According to HSE06, Ta3SbS8 (space group No. 186) has a computed Eg of 0.00 eV. According to r2SCAN, ScZr2In (space group I4/mmm) has a maximum spin moment within an atomic sphere of 0.26 μB. According to r2SCAN+U, Na2TlUCl6 (space group No. 146) has an E_hull of 43 meV/atom and a D_calc of 3.94 g cm⁻³. At the r2SCAN level, CaMgNiGe2 (space group No. 119) shows a germanium electric field gradient (Vzz) of -6.09 ×10²¹ V/m², an asymmetry parameter of the electric field gradient at Ge of 0.56, an abs(CQ) for Ge of 28.8 MHz and a highest Ge NQR frequency of 4.68 MHz.